amorphous In-Ga-Zn oxide (In:Ga:Zn = 3:1:2), In atom (bonded to 5 O; to 6 O without the defect; 3.69 Å from the defect) at interstitial H (charge -1; as a hydroxyl; nearest metals Zn at 2.3 Å, In at 2.4 Å, In at 2.7 Å, In at 2.8 Å and In at 3.0 Å) / r2SCAN (remark: not checked against measurements; a learned potential made the glass; metals trap two of the electrons, and in HSE06 such forms are almost never as stable as charge +1; includes a lasting rearrangement of the glass; without the cell's charged background, about 0.2 eV higher per unit of positive charge; with the core hole its sign may differ) / In 1s binding energy shift without final-state effects, relative to the In average in the defect-free film: 0.52 eV / ΔE_B(In 1s, initial state) with respect to the same site in the defect-free cell: 0.35 eV
a-InGaZnO (In:Ga:Zn = 4:2:3), In atom (bonded to 5 O; 2.87 Å from the defect) at an O vacancy holding two H (charge 0; as two H on metals; the missing O was bonded to 2 In and 2 Ga; nearest metals Ga at 1.7 Å, Ga at 2.2 Å, In at 2.4 Å, In at 2.4 Å and Zn at 3.6 Å) / r2SCAN (remark: not checked against measurements; a learned potential made the glass; with the core hole its sign may differ) / In 1s binding energy shift without final-state effects, relative to the In average in the defect-free film: -0.01 eV / ΔE_B(In 1s, initial state) with respect to the same site in the defect-free cell: 0.10 eV
a-InGaZnO (In:Ga:Zn = 5:1:6), In atom (bonded to 5 O; 2.86 Å from the defect) at interstitial H (charge -1; as a hydroxyl; nearest metals Zn at 2.4 Å, In at 2.6 Å, In at 2.8 Å, In at 2.9 Å and In at 3.1 Å) / r2SCAN (remark: not checked against measurements; a learned potential made the glass; metals trap two of the electrons, and in HSE06 such forms are almost never as stable as charge +1; includes a lasting rearrangement of the glass; without the cell's charged background, about 0.2 eV higher per unit of positive charge; with the core hole its sign may differ) / In 1s binding energy shift without final-state effects, relative to the In average in the defect-free film: -0.33 eV / ΔE_B(In 1s, initial state) with respect to the same site in the defect-free cell: -0.24 eV
amorphous InGaZnO4 of low density (5.24 g/cm³), In atom (with a share of the trapped electrons; neighbours O at 2.14, 2.22 and 2.27 Å; nearest metal Zn at 2.80 Å; 3.99 Å from the defect) at interstitial H (charge -1; as a hydroxyl; nearest metals Ga at 2.3 Å, Zn at 2.6 Å, Ga at 2.7 Å, Ga at 3.0 Å and In at 3.6 Å) / r2SCAN (remark: not checked against measurements; a learned potential made the glass; metals trap two of the electrons, and in HSE06 such forms are almost never as stable as charge +1; without the cell's charged background, about 0.2 eV higher per unit of positive charge; with the core hole its sign may differ) / In 1s binding energy shift without final-state effects, relative to the In average in the defect-free film: 0.24 eV / ΔE_B(In 1s, initial state) with respect to the same site in the defect-free cell: -0.88 eV
amorphous In-Ga-Zn oxide (In:Ga:Zn = 5:1:3), In atom (bonded to 6 O; 2.60 Å from the defect) at interstitial H (charge +1; as a hydroxyl; nearest metals In at 2.3 Å, In at 2.5 Å, In at 2.6 Å, Ga at 2.6 Å and In at 3.2 Å) / r2SCAN (remark: not checked against measurements; a learned potential made the glass; without the cell's charged background, about 0.2 eV higher per unit of positive charge; with the core hole its sign may differ) / In 1s binding energy shift without final-state effects, relative to the In average in the defect-free film: 0.14 eV / ΔE_B(In 1s, initial state) with respect to the same site in the defect-free cell: 0.35 eV
indium zinc oxide (amorphous, 1 In per 2 Zn), In atom (bonded to 5 O; to 4 O without the defect; 3.32 Å from the defect) at interstitial H (charge +1; as a hydroxyl; nearest metals Zn at 2.5 Å, Zn at 2.5 Å, In at 2.7 Å, In at 2.9 Å and Zn at 3.1 Å) / r2SCAN (remark: not checked against measurements; a learned potential made the glass; includes a lasting rearrangement of the glass; without the cell's charged background, about 0.2 eV higher per unit of positive charge; with the core hole its sign may differ) / In 1s binding energy shift without final-state effects, relative to the In average in the defect-free film: 0.21 eV / ΔE_B(In 1s, initial state) with respect to the same site in the defect-free cell: -0.20 eV
amorphous In-Ga-Zn oxide (In:Ga:Zn = 2:1:1), In atom (bonded to 5 O and 1 H; to 6 O without the defect; 2.19 Å from the defect) at an O vacancy holding one H (charge +1; as H on metal; the missing O was bonded to 4 In; nearest metals In at 2.0 Å, In at 2.3 Å, In at 2.5 Å, In at 2.7 Å and In at 3.6 Å) / r2SCAN (remark: not checked against measurements; a learned potential made the glass; without the cell's charged background, about 0.2 eV higher per unit of positive charge; with the core hole its sign may differ) / In 1s binding energy shift without final-state effects, relative to the In average in the defect-free film: 0.58 eV / ΔE_B(In 1s, initial state) with respect to the same site in the defect-free cell: 0.41 eV
a-InGaZnO (In:Ga:Zn = 3:1:1), In atom (bonded to 5 O; 3.78 Å from the defect) at an O vacancy holding two H (charge 0; as two H on metals; the missing O was bonded to 2 In and 2 Zn; nearest metals Zn at 1.9 Å, In at 2.2 Å, Zn at 2.5 Å, In at 2.5 Å and Zn at 3.0 Å) / r2SCAN (remark: not checked against measurements; a learned potential made the glass; with the core hole its sign may differ) / In 1s binding energy shift without final-state effects, relative to the In average in the defect-free film: 0.13 eV / ΔE_B(In 1s, initial state) with respect to the same site in the defect-free cell: 0.06 eV